Computed values

In-Ga-Zn oxide (amorphous, 3:2:1 metal atomic ratio), Zn atom (bonded to 4 O at 1.89 to 2.05 Å), defect-free, quenched sample 8 / HSE06 on r2SCAN geometries (remark: such values missed their lab check; a learned potential made the glass) / ⁶⁷Zn NMR quadrupolar coupling parameter C_Q: -24.0 MHz
Dy2O3 (space group Ia-3), interstitial Pd / DD-RSH-CAM (remark: a lower state may be missing; less sure for a partly filled d or f shell; the host's gap may be too wide; this method missed its lab check) / ε(4+/3+) − E_v: 1.37 eV / E_c − ε(4+/3+): 5.36 eV / ε(3+/2+) − E_v: 1.61 eV / E_c − ε(3+/2+): 5.11 eV / ε(2+/+) − E_v: 2.90 eV / E_c − ε(2+/+): 3.83 eV